Relaxed structures from a DFT study of the ligand transfer F* + Zn(C2H5)2 → C2H5* + ZnF(C2H5), which hands C2H5 to a top Al atom (originally bonded to 2 O and 2 F) on amorphous Al2O3 with 7.2 F per nm²

They can include metastable forms and reference structures, such as a clean host or a free molecule. Learned potentials proposed many of the starting structures, and made any amorphous part.

A slab (Al36C4F8H16O53Zn), relaxed in r2SCAN+rVV10 with the first 52 atoms held:
118
Lattice="10.3634 0 0 -0.0736 10.699 0 0 0 30" pbc="T T F"
H 0.559 4.656 6
H 9.607 0.713 6.199
H 5.632 10.403 6.731
O 0.467 5.129 6.829
O 9.748 10.666 6.761
H 9.216 6.821 7.071
O 5.081 10.394 7.52
H 5.85 3.325 7.611
H 1.074 0.032 7.696
O 8.667 6.339 7.703
O 9.895 2.857 7.856
O 7.309 9.059 7.923
O 7.394 1.112 8.008
O 5.21 2.731 8.013
O 2.407 3.369 8.13
Al 9.449 4.684 8.081
Al 1.776 5.05 8.104
O 2.843 6.349 8.106
Al 8.641 10.293 8.097
O 1.708 0.529 8.281
Al 1.059 2.227 8.485
Al 5.694 1.061 8.626
O 7.882 4.029 8.639
O 9.609 8.793 8.656
Al 8.473 2.212 8.85
Al 5.698 9.097 8.78
Al 8.071 7.672 8.858
O 3.776 9.044 9.201
Al 3.864 3.176 9.336
O 0.419 4.942 9.326
O 9.387 0.712 9.424
Al 3.141 7.388 9.432
O 4.031 1.361 9.509
O 6.329 7.542 9.528
Al 2.936 10.63 9.5
O 5.972 10.427 9.972
Al 6.879 4.149 10.114
O 0.801 2.328 10.245
O 5.134 4.168 10.174
Al 10.305 8.272 10.16
O 1.593 7.613 10.329
O 9.011 7.104 10.36
O 7.605 2.534 10.503
O 2.728 4.054 10.619
Al 0.226 0.58 10.739
O 4.096 6.629 10.674
Al 0.954 4.024 10.781
O 1.936 10.629 10.955
O 7.274 5.504 11.122
Al 5.875 6.843 11.183
O 9.971 9.604 11.252
Al 4.009 4.947 11.604
Al 5.907 10.124 11.644
Al 8.885 5.891 11.692
O 10.032 4.491 11.906
Al 2 7.341 12.035
Al 8.09 1.863 12.085
O 9.79 1.277 12.247
O 6.329 8.456 12.188
O 2.378 5.744 12.421
O 6.947 0.59 12.544
O 5.288 5.869 12.575
O 4.433 10.586 12.555
O 0.332 7.501 12.705
Al 2.59 10.462 12.689
Al 10.051 9.18 12.934
O 2.834 8.548 13.042
O 2.308 1.536 13.246
O 8.025 3.177 13.25
O 3.726 3.939 13.175
O 8.709 5.89 13.521
O 0.945 10.216 13.558
Al 0.555 1.243 13.676
Al 9.615 4.15 13.758
Al 5.522 0.527 13.922
Al 7.029 8.544 13.877
O 8.757 8.615 13.905
Al 2.446 4.942 14.03
O 5.475 2.266 14.141
Al 3.63 2.436 14.093
Al 5.217 5.906 14.288
Al 10.178 6.789 14.305
O 0.695 5.216 14.377
O -0.009 2.64 14.552
Al 6.925 3.135 14.663
O 6.505 7.116 14.738
Al 2.881 7.915 14.711
O 3.528 6.263 14.789
O 6.514 10.053 14.764
F 3.955 0.703 14.9
F 9.475 0.255 15.075
O 6.239 4.711 15.073
Al 7.724 5.804 15.194
F 1.181 7.723 15.162
F 2.724 3.468 15.26
O 8.649 4.265 15.47
F 3.675 8.918 15.749
Al 7.879 0.122 15.759
O 7.694 1.889 15.761
F 9.15 6.782 15.776
Al 9.304 2.715 16.001
H 5.477 0.825 17.033
H 4.944 6.876 16.996
H 7.597 7.425 17.236
F 7.902 9.943 17.155
H 2.985 0.384 17.308
F 9.99 2.373 17.448
H 7.042 5.71 17.375
C 6.959 6.74 17.791
C 5.073 0.372 17.949
C 5.509 7.221 17.869
Zn 5.291 9.157 17.871
C 3.608 0.796 18.104
H 3.486 1.885 18.083
H 5.01 6.765 18.729
H 5.679 0.788 18.761
H 7.422 6.655 18.776
H 3.189 0.449 19.051

A slab (Al36C4F8H16O53Zn), relaxed in r2SCAN+rVV10 with the first 52 atoms held:
118
Lattice="10.3634 0 0 -0.0736 10.699 0 0 0 30" pbc="T T F"
H 0.559 4.656 6
H 9.607 0.713 6.199
H 5.632 10.403 6.731
O 0.467 5.129 6.829
O 9.748 10.666 6.761
H 9.216 6.821 7.071
O 5.081 10.394 7.52
H 5.85 3.325 7.611
H 1.074 0.032 7.696
O 8.667 6.339 7.703
O 9.895 2.857 7.856
O 7.309 9.059 7.923
O 7.394 1.112 8.008
O 5.21 2.731 8.013
O 2.407 3.369 8.13
Al 9.449 4.684 8.081
Al 1.776 5.05 8.104
O 2.843 6.349 8.106
Al 8.641 10.293 8.097
O 1.708 0.529 8.281
Al 1.059 2.227 8.485
Al 5.694 1.061 8.626
O 7.882 4.029 8.639
O 9.609 8.793 8.656
Al 8.473 2.212 8.85
Al 5.698 9.097 8.78
Al 8.071 7.672 8.858
O 3.776 9.044 9.201
Al 3.864 3.176 9.336
O 0.419 4.942 9.326
O 9.387 0.712 9.424
Al 3.141 7.388 9.432
O 4.031 1.361 9.509
O 6.329 7.542 9.528
Al 2.936 10.63 9.5
O 5.972 10.427 9.972
Al 6.879 4.149 10.114
O 0.801 2.328 10.245
O 5.134 4.168 10.174
Al 10.305 8.272 10.16
O 1.593 7.613 10.329
O 9.011 7.104 10.36
O 7.605 2.534 10.503
O 2.728 4.054 10.619
Al 0.226 0.58 10.739
O 4.096 6.629 10.674
Al 0.954 4.024 10.781
O 1.936 10.629 10.955
O 7.274 5.504 11.122
Al 5.875 6.843 11.183
O 9.971 9.604 11.252
Al 4.009 4.947 11.604
Al 5.907 10.13 11.646
Al 8.887 5.892 11.688
O 10.033 4.494 11.906
Al 2 7.337 12.037
Al 8.092 1.865 12.086
O 9.792 1.279 12.246
O 6.334 8.46 12.183
O 2.375 5.737 12.421
O 6.947 0.595 12.547
O 5.286 5.865 12.571
O 4.433 10.586 12.564
O 0.332 7.498 12.708
Al 2.59 10.461 12.691
Al 10.056 9.177 12.931
O 2.839 8.54 13.044
O 3.726 3.935 13.18
O 2.303 1.529 13.264
O 8.026 3.181 13.251
O 8.708 5.895 13.516
O 0.954 10.207 13.549
Al 0.539 1.231 13.692
Al 9.621 4.158 13.755
Al 5.517 0.52 13.939
Al 7.034 8.543 13.869
O 8.767 8.608 13.911
Al 2.439 4.938 14.032
Al 3.626 2.433 14.101
O 5.474 2.259 14.158
Al 5.207 5.897 14.282
Al 10.166 6.806 14.319
O 0.689 5.233 14.385
O 0 2.658 14.55
Al 6.928 3.131 14.666
O 6.496 7.113 14.71
Al 2.892 7.906 14.713
O 3.523 6.247 14.794
O 6.535 10.054 14.763
F 3.958 0.693 14.923
F 9.495 0.289 14.969
O 6.239 4.709 15.067
Al 7.713 5.805 15.154
F 1.186 7.734 15.17
F 2.717 3.468 15.263
O 8.645 4.279 15.472
Al 7.923 0.127 15.717
F 3.766 8.855 15.735
O 7.719 1.888 15.757
F 9.106 6.793 15.787
Al 9.316 2.742 16.003
H 5.554 0.606 17.085
F 8.073 9.928 17.085
H 5.585 6.461 17.17
H 7.276 7.008 17.293
F 10.011 2.38 17.441
H 3.094 10.574 17.481
C 6.292 7.024 17.79
Zn 5.763 8.907 17.8
C 5.279 0.055 17.997
C 3.79 0.289 18.275
H 3.547 1.353 18.359
H 5.889 0.5 18.791
H 6.732 5.325 19.112
C 6.41 6.37 19.17
H 3.406 10.517 19.21
H 5.453 6.381 19.695
H 7.129 6.894 19.802

A slab (Al36C4F8H16O53Zn), relaxed in r2SCAN+rVV10 with the first 52 atoms held:
118
Lattice="10.3634 0 0 -0.0736 10.699 0 0 0 30" pbc="T T F"
H 0.559 4.656 6
H 9.607 0.713 6.199
H 5.632 10.403 6.731
O 0.467 5.129 6.829
O 9.748 10.666 6.761
H 9.216 6.821 7.071
O 5.081 10.394 7.52
H 5.85 3.325 7.611
H 1.074 0.032 7.696
O 8.667 6.339 7.703
O 9.895 2.857 7.856
O 7.309 9.059 7.923
O 7.394 1.112 8.008
O 5.21 2.731 8.013
O 2.407 3.369 8.13
Al 9.449 4.684 8.081
Al 1.776 5.05 8.104
O 2.843 6.349 8.106
Al 8.641 10.293 8.097
O 1.708 0.529 8.281
Al 1.059 2.227 8.485
Al 5.694 1.061 8.626
O 7.882 4.029 8.639
O 9.609 8.793 8.656
Al 8.473 2.212 8.85
Al 5.698 9.097 8.78
Al 8.071 7.672 8.858
O 3.776 9.044 9.201
Al 3.864 3.176 9.336
O 0.419 4.942 9.326
O 9.387 0.712 9.424
Al 3.141 7.388 9.432
O 4.031 1.361 9.509
O 6.329 7.542 9.528
Al 2.936 10.63 9.5
O 5.972 10.427 9.972
Al 6.879 4.149 10.114
O 0.801 2.328 10.245
O 5.134 4.168 10.174
Al 10.305 8.272 10.16
O 1.593 7.613 10.329
O 9.011 7.104 10.36
O 7.605 2.534 10.503
O 2.728 4.054 10.619
Al 0.226 0.58 10.739
O 4.096 6.629 10.674
Al 0.954 4.024 10.781
O 1.936 10.629 10.955
O 7.274 5.504 11.122
Al 5.875 6.843 11.183
O 9.971 9.604 11.252
Al 4.009 4.947 11.604
Al 5.909 10.127 11.646
Al 8.888 5.891 11.682
O 10.031 4.491 11.904
Al 1.997 7.337 12.039
Al 8.089 1.864 12.085
O 9.789 1.281 12.242
O 6.338 8.458 12.189
O 2.366 5.733 12.413
O 6.945 0.594 12.549
O 5.286 5.869 12.576
O 4.432 10.582 12.558
O 0.329 7.499 12.707
Al 2.588 10.463 12.691
Al 10.053 9.178 12.932
O 2.833 8.542 13.049
O 8.02 3.181 13.248
O 3.728 3.944 13.185
O 2.297 1.536 13.252
O 8.701 5.897 13.505
O 0.951 10.21 13.549
Al 0.535 1.234 13.686
Al 9.62 4.156 13.751
Al 5.509 0.515 13.937
Al 7.031 8.537 13.88
O 8.769 8.592 13.916
Al 2.427 4.944 14.028
Al 3.618 2.436 14.096
O 5.466 2.255 14.161
Al 5.192 5.897 14.289
Al 10.15 6.819 14.321
O 0.677 5.242 14.383
O -0.001 2.659 14.549
Al 6.922 3.128 14.664
O 6.487 7.109 14.729
Al 2.876 7.919 14.723
O 3.505 6.258 14.783
O 6.531 10.052 14.765
F 9.474 0.288 14.938
F 3.94 0.685 14.903
O 6.234 4.708 15.067
Al 7.713 5.795 15.115
F 1.167 7.741 15.174
F 2.703 3.47 15.257
O 8.643 4.279 15.46
Al 7.915 0.135 15.714
O 7.718 1.895 15.755
F 9.077 6.785 15.788
F 3.733 8.869 15.758
Al 9.314 2.746 16
H 5.493 0.853 16.926
H 4.523 6.467 17.092
F 8.102 9.951 17.086
H 7.012 7.159 17.318
F 10.01 2.372 17.435
C 5.375 0.414 17.926
Zn 5.792 9.234 17.914
C 5.1 6.356 18.012
H 4.3 0.494 18.12
H 5.43 5.313 18.065
C 6.256 7.356 18.092
H 7.243 1.19 18.773
H 4.394 6.504 18.832
C 6.166 1.245 18.947
H 5.885 2.302 18.928
H 6.792 7.229 19.039
H 5.995 0.891 19.966

A slab (Al36C2F7H11O53), relaxed in r2SCAN+rVV10 with the first 52 atoms held:
109
Lattice="10.3634 0 0 -0.0736 10.699 0 0 0 30" pbc="T T F"
H 0.559 4.656 6
H 9.607 0.713 6.199
H 5.632 10.403 6.731
O 0.467 5.129 6.829
O 9.748 10.666 6.761
H 9.216 6.821 7.071
O 5.081 10.394 7.52
H 5.85 3.325 7.611
H 1.074 0.032 7.696
O 8.667 6.339 7.703
O 9.895 2.857 7.856
O 7.309 9.059 7.923
O 7.394 1.112 8.008
O 5.21 2.731 8.013
O 2.407 3.369 8.13
Al 9.449 4.684 8.081
Al 1.776 5.05 8.104
O 2.843 6.349 8.106
Al 8.641 10.293 8.097
O 1.708 0.529 8.281
Al 1.059 2.227 8.485
Al 5.694 1.061 8.626
O 7.882 4.029 8.639
O 9.609 8.793 8.656
Al 8.473 2.212 8.85
Al 5.698 9.097 8.78
Al 8.071 7.672 8.858
O 3.776 9.044 9.201
Al 3.864 3.176 9.336
O 0.419 4.942 9.326
O 9.387 0.712 9.424
Al 3.141 7.388 9.432
O 4.031 1.361 9.509
O 6.329 7.542 9.528
Al 2.936 10.63 9.5
O 5.972 10.427 9.972
Al 6.879 4.149 10.114
O 0.801 2.328 10.245
O 5.134 4.168 10.174
Al 10.305 8.272 10.16
O 1.593 7.613 10.329
O 9.011 7.104 10.36
O 7.605 2.534 10.503
O 2.728 4.054 10.619
Al 0.226 0.58 10.739
O 4.096 6.629 10.674
Al 0.954 4.024 10.781
O 1.936 10.629 10.955
O 7.274 5.504 11.122
Al 5.875 6.843 11.183
O 9.971 9.604 11.252
Al 4.009 4.947 11.604
Al 5.907 10.123 11.65
Al 8.89 5.891 11.677
O 10.036 4.496 11.903
Al 1.992 7.337 12.037
Al 8.094 1.86 12.082
O 9.793 1.277 12.246
O 6.341 8.454 12.197
O 2.37 5.739 12.418
O 6.951 0.589 12.539
O 5.287 5.87 12.579
O 4.433 10.58 12.574
O 0.323 7.496 12.699
Al 2.587 10.455 12.693
Al 10.047 9.174 12.93
O 2.83 8.538 13.044
O 8.031 3.187 13.234
O 3.714 3.943 13.18
O 2.304 1.514 13.278
O 8.7 5.899 13.496
O 0.947 10.197 13.551
Al 0.53 1.219 13.701
Al 9.63 4.154 13.745
Al 5.53 0.526 13.937
Al 7.03 8.548 13.897
O 8.776 8.579 13.929
Al 2.427 4.947 14.032
O 5.474 2.274 14.102
Al 3.625 2.435 14.095
Al 5.19 5.906 14.29
Al 10.142 6.826 14.317
O 0.676 5.249 14.383
O 0.006 2.662 14.544
Al 6.92 3.127 14.638
Al 2.867 7.921 14.72
O 3.508 6.262 14.798
O 6.491 7.111 14.755
O 6.535 10.06 14.764
F 9.487 0.308 14.965
F 3.989 0.733 14.955
O 6.231 4.708 15.062
Al 7.717 5.782 15.081
F 1.155 7.742 15.173
F 2.715 3.475 15.262
O 8.644 4.275 15.446
O 7.69 1.898 15.735
F 3.694 8.902 15.742
Al 7.919 0.113 15.79
F 9.062 6.773 15.793
Al 9.293 2.726 15.977
H 8.39 8.896 17.328
F 9.977 2.377 17.426
C 7.996 9.907 17.489
H 5.885 9.326 17.619
H 8.741 10.41 18.115
C 6.645 9.828 18.222
H 6.331 0.125 18.455
H 6.722 9.288 19.169

A slab (Al36C4F8H16O53Zn), relaxed in r2SCAN+rVV10 with the first 52 atoms held:
118
Lattice="10.3634 0 0 -0.0736 10.699 0 0 0 30" pbc="T T F"
H 0.559 4.656 6
H 9.607 0.713 6.199
H 5.632 10.403 6.731
O 0.467 5.129 6.829
O 9.748 10.666 6.761
H 9.216 6.821 7.071
O 5.081 10.394 7.52
H 5.85 3.325 7.611
H 1.074 0.032 7.696
O 8.667 6.339 7.703
O 9.895 2.857 7.856
O 7.309 9.059 7.923
O 7.394 1.112 8.008
O 5.21 2.731 8.013
O 2.407 3.369 8.13
Al 9.449 4.684 8.081
Al 1.776 5.05 8.104
O 2.843 6.349 8.106
Al 8.641 10.293 8.097
O 1.708 0.529 8.281
Al 1.059 2.227 8.485
Al 5.694 1.061 8.626
O 7.882 4.029 8.639
O 9.609 8.793 8.656
Al 8.473 2.212 8.85
Al 5.698 9.097 8.78
Al 8.071 7.672 8.858
O 3.776 9.044 9.201
Al 3.864 3.176 9.336
O 0.419 4.942 9.326
O 9.387 0.712 9.424
Al 3.141 7.388 9.432
O 4.031 1.361 9.509
O 6.329 7.542 9.528
Al 2.936 10.63 9.5
O 5.972 10.427 9.972
Al 6.879 4.149 10.114
O 0.801 2.328 10.245
O 5.134 4.168 10.174
Al 10.305 8.272 10.16
O 1.593 7.613 10.329
O 9.011 7.104 10.36
O 7.605 2.534 10.503
O 2.728 4.054 10.619
Al 0.226 0.58 10.739
O 4.096 6.629 10.674
Al 0.954 4.024 10.781
O 1.936 10.629 10.955
O 7.274 5.504 11.122
Al 5.875 6.843 11.183
O 9.971 9.604 11.252
Al 4.009 4.947 11.604
Al 5.935 10.078 11.637
Al 8.884 5.898 11.674
O 10.023 4.513 11.886
Al 1.98 7.338 12.049
Al 8.097 1.831 12.081
O 6.393 8.427 12.211
O 9.793 1.231 12.275
O 2.348 5.732 12.407
O 4.439 10.538 12.513
O 6.938 0.562 12.558
O 5.28 5.876 12.577
O 0.312 7.503 12.692
Al 2.606 10.425 12.691
Al 10.052 9.182 12.925
O 2.842 8.513 13.101
O 7.955 3.157 13.199
O 3.727 3.992 13.179
O 2.401 1.459 13.361
O 8.665 5.893 13.496
O 0.964 10.186 13.521
Al 9.6 4.192 13.723
Al 0.582 1.219 13.758
Al 5.533 0.445 13.888
Al 7.066 8.499 13.943
Al 2.368 4.976 14.034
O 8.827 8.556 13.981
Al 3.629 2.522 14.059
O 5.382 2.163 14.255
Al 5.179 5.869 14.288
Al 10.068 6.882 14.328
O 0.11 2.798 14.352
O 0.643 5.335 14.394
Al 6.942 3.064 14.677
O 3.491 6.247 14.807
O 6.498 7.048 14.77
Al 2.818 7.881 14.765
O 6.437 9.95 14.785
F 4.022 0.292 14.977
O 6.18 4.638 15.061
Al 7.699 5.672 15.102
F 1.108 7.79 15.2
F 10.082 0.718 15.313
F 2.713 3.488 15.257
O 8.583 4.108 15.381
O 7.694 1.735 15.661
Al 9.4 2.439 15.802
F 9.014 6.679 15.823
F 3.587 8.717 15.996
Al 7.228 0.105 16.243
H 9.103 9.274 16.675
Zn 3.678 10.673 16.966
F 5.707 0.381 17.067
F 9.991 2.52 17.344
C 8.346 9.729 17.322
H 7.011 7.995 17.479
H 1.036 9.141 17.539
H 1.599 0.902 17.848
H 8.913 10.378 17.999
C 7.617 8.641 18.125
C 2.296 0.146 18.218
C 1.503 9.515 18.452
H 8.311 7.992 18.667
H 2.176 8.737 18.819
H 6.935 9.074 18.86
H 2.709 0.535 19.152
H 0.703 9.629 19.191

A slab (Al36C4F8H16O53Zn), relaxed in r2SCAN+rVV10 with the first 52 atoms held:
118
Lattice="10.3634 0 0 -0.0736 10.699 0 0 0 30" pbc="T T F"
H 0.559 4.656 6
H 9.607 0.713 6.199
H 5.632 10.403 6.731
O 0.467 5.129 6.829
O 9.748 10.666 6.761
H 9.216 6.821 7.071
O 5.081 10.394 7.52
H 5.85 3.325 7.611
H 1.074 0.032 7.696
O 8.667 6.339 7.703
O 9.895 2.857 7.856
O 7.309 9.059 7.923
O 7.394 1.112 8.008
O 5.21 2.731 8.013
O 2.407 3.369 8.13
Al 9.449 4.684 8.081
Al 1.776 5.05 8.104
O 2.843 6.349 8.106
Al 8.641 10.293 8.097
O 1.708 0.529 8.281
Al 1.059 2.227 8.485
Al 5.694 1.061 8.626
O 7.882 4.029 8.639
O 9.609 8.793 8.656
Al 8.473 2.212 8.85
Al 5.698 9.097 8.78
Al 8.071 7.672 8.858
O 3.776 9.044 9.201
Al 3.864 3.176 9.336
O 0.419 4.942 9.326
O 9.387 0.712 9.424
Al 3.141 7.388 9.432
O 4.031 1.361 9.509
O 6.329 7.542 9.528
Al 2.936 10.63 9.5
O 5.972 10.427 9.972
Al 6.879 4.149 10.114
O 0.801 2.328 10.245
O 5.134 4.168 10.174
Al 10.305 8.272 10.16
O 1.593 7.613 10.329
O 9.011 7.104 10.36
O 7.605 2.534 10.503
O 2.728 4.054 10.619
Al 0.226 0.58 10.739
O 4.096 6.629 10.674
Al 0.954 4.024 10.781
O 1.936 10.629 10.955
O 7.274 5.504 11.122
Al 5.875 6.843 11.183
O 9.971 9.604 11.252
Al 4.009 4.947 11.604
Al 5.931 10.09 11.645
Al 8.883 5.906 11.677
O 10.039 4.531 11.891
Al 1.977 7.336 12.04
Al 8.099 1.843 12.081
O 6.383 8.444 12.228
O 9.794 1.247 12.264
O 2.361 5.739 12.414
O 4.443 10.556 12.543
O 6.966 0.553 12.557
O 5.286 5.876 12.582
O 0.309 7.51 12.698
Al 2.603 10.442 12.675
Al 10.051 9.193 12.928
O 2.833 8.53 13.041
O 2.352 1.51 13.244
O 8.027 3.19 13.2
O 3.708 3.963 13.19
O 8.691 5.911 13.507
O 0.964 10.202 13.528
Al 0.604 1.248 13.691
Al 9.64 4.215 13.718
Al 5.531 0.521 13.889
Al 2.412 4.965 14.036
Al 7.056 8.573 13.963
O 8.816 8.612 13.991
O 5.475 2.27 14.068
Al 3.64 2.448 14.083
Al 5.198 5.917 14.294
Al 10.113 6.881 14.333
O 0.098 2.783 14.385
O 0.673 5.325 14.399
Al 6.931 3.123 14.611
Al 2.852 7.927 14.718
O 3.509 6.276 14.804
O 6.518 7.099 14.777
O 6.412 10.027 14.838
F 3.986 0.739 14.934
O 6.22 4.693 15.062
Al 7.724 5.729 15.099
F 1.136 7.798 15.19
F 10.057 0.675 15.281
F 2.72 3.465 15.27
O 8.629 4.165 15.417
O 7.66 1.799 15.638
Al 9.324 2.505 15.757
F 9.049 6.723 15.826
F 3.636 8.919 15.766
Al 7.088 0.229 16.312
F 8.448 10.145 16.92
Zn -0.038 10.683 17.227
H 4.822 0.679 17.33
F 9.884 2.16 17.319
H 2.32 9.926 17.477
C 5.776 0.328 17.737
H 5.163 8.911 17.735
H 2.424 1.742 17.839
C 1.621 10.407 18.165
C 5.489 9.677 18.442
H 6.082 1.086 18.47
C 2.254 1.043 18.661
H 6.407 9.322 18.918
H 1.458 9.713 18.993
H 3.215 0.898 19.164
H 4.723 9.734 19.222
H 1.58 1.535 19.365

A slab (Al36C2F7H11O53), relaxed in r2SCAN+rVV10 with the first 52 atoms held:
109
Lattice="10.3634 0 0 -0.0736 10.699 0 0 0 30" pbc="T T F"
H 0.559 4.656 6
H 9.607 0.713 6.199
H 5.632 10.403 6.731
O 0.467 5.129 6.829
O 9.748 10.666 6.761
H 9.216 6.821 7.071
O 5.081 10.394 7.52
H 5.85 3.325 7.611
H 1.074 0.032 7.696
O 8.667 6.339 7.703
O 9.895 2.857 7.856
O 7.309 9.059 7.923
O 7.394 1.112 8.008
O 5.21 2.731 8.013
O 2.407 3.369 8.13
Al 9.449 4.684 8.081
Al 1.776 5.05 8.104
O 2.843 6.349 8.106
Al 8.641 10.293 8.097
O 1.708 0.529 8.281
Al 1.059 2.227 8.485
Al 5.694 1.061 8.626
O 7.882 4.029 8.639
O 9.609 8.793 8.656
Al 8.473 2.212 8.85
Al 5.698 9.097 8.78
Al 8.071 7.672 8.858
O 3.776 9.044 9.201
Al 3.864 3.176 9.336
O 0.419 4.942 9.326
O 9.387 0.712 9.424
Al 3.141 7.388 9.432
O 4.031 1.361 9.509
O 6.329 7.542 9.528
Al 2.936 10.63 9.5
O 5.972 10.427 9.972
Al 6.879 4.149 10.114
O 0.801 2.328 10.245
O 5.134 4.168 10.174
Al 10.305 8.272 10.16
O 1.593 7.613 10.329
O 9.011 7.104 10.36
O 7.605 2.534 10.503
O 2.728 4.054 10.619
Al 0.226 0.58 10.739
O 4.096 6.629 10.674
Al 0.954 4.024 10.781
O 1.936 10.629 10.955
O 7.274 5.504 11.122
Al 5.875 6.843 11.183
O 9.971 9.604 11.252
Al 4.009 4.947 11.604
Al 5.932 10.048 11.631
Al 8.885 5.903 11.686
O 10.013 4.5 11.889
Al 1.945 7.305 12.028
Al 8.143 1.857 12.072
O 6.399 8.42 12.219
O 9.825 1.241 12.285
O 2.339 5.712 12.406
O 6.987 0.558 12.496
O 5.276 5.877 12.579
O 4.48 10.542 12.613
O 0.278 7.471 12.667
Al 2.617 10.384 12.703
Al 10.042 9.162 12.917
O 2.821 8.509 12.977
O 7.911 3.144 13.211
O 3.729 3.987 13.192
O 8.657 5.879 13.506
O 0.956 10.165 13.5
O 2.488 1.351 13.571
Al 9.6 4.188 13.741
Al 5.737 0.492 13.811
Al 0.603 1.183 13.819
Al 7.065 8.503 13.975
O 8.827 8.544 13.985
Al 3.625 2.565 14.137
Al 2.369 5.019 14.057
Al 5.177 5.894 14.293
Al 10.06 6.882 14.338
O 5.317 2.071 14.385
O 0.106 2.781 14.354
O 0.635 5.335 14.399
Al 6.951 3.064 14.735
Al 2.831 7.985 14.686
O 3.494 6.332 14.79
O 6.501 7.045 14.782
O 6.438 9.963 14.78
O 6.158 4.634 15.055
Al 7.693 5.666 15.114
F 1.126 7.804 15.147
F 2.701 3.579 15.283
F 10.135 0.703 15.359
O 8.566 4.096 15.386
F 3.572 9.211 15.499
O 7.721 1.706 15.626
Al 9.405 2.407 15.821
F 9.013 6.671 15.827
Al 7.084 0.154 16.339
H 8.978 9.319 16.724
F 5.586 0.624 16.92
F 9.975 2.551 17.359
H 6.888 7.973 17.417
C 8.203 9.732 17.379
C 7.467 8.595 18.109
H 8.751 10.344 18.105
H 8.155 7.933 18.642
H 6.755 8.985 18.839
